Cd2Cu2PAs [P-6m2], on the lattice of Ca2Cu2PAs; rSCAN; electronic DOS in a window of about ±0.2 eV centered on the Fermi energy 0.295 states/eV per atom